Simulation summary

Co<sub>2</sub>Al<sub>5</sub> [P6<sub>3</sub>/mmc], Pb at the Co position (Pb<sub>Co</sub>) (12-fold site), sublattice concentration 1/8
functional: r2SCAN+rVV10
electronic density of states near the Fermi level (within about 0.4 eV): 0.362 states/eV per atom

Mg<sub>5</sub>Y<sub>6</sub>Bi [Immm], neutral Mg vacancy (V<sub>Mg</sub>) (site 2 of 3), 24-site supercell
functional: r2SCAN+SOC
electronic density of states near the Fermi level (within about 0.4 eV): 0.894 states/eV per atom

Au<sub>2</sub>CuIn<sub>2</sub>Sn [P-4m2], Pb at the In position (Pb<sub>In</sub>) (4-fold site), sublattice concentration 1/8
functional: r2SCAN
electronic density of states near the Fermi level (within about 0.4 eV): 0.361 states/eV per atom

V<sub>5</sub>BGe<sub>3</sub> [P6<sub>3</sub>/mcm], C at the B position (C<sub>B</sub>), sublattice concentration 1/4
functional: LDA
electronic density of states near the Fermi level (within about 0.4 eV): 0.797 states/eV per atom